| Formula | Space group | Case | Theory | Remark | Direct multiphonon electron capture cross-section at 300 K, charge state 0 [cm²] |
|---|---|---|---|---|---|
| α-Al2O3 | R-3c | interstitial Cu, net spin 1 μB at charge 0 and 0 μB at charge -1, in a metastable form at charge 0 | HISS + one-dimensional multiphonon theory with HSE06 coupling | one charge is never the lowest (negative U); one vibration describes it poorly; near or past the s-wave limit, so it only shows fast capture; such values missed their lab check badly, and real capture can be far faster | 3.2e-13 |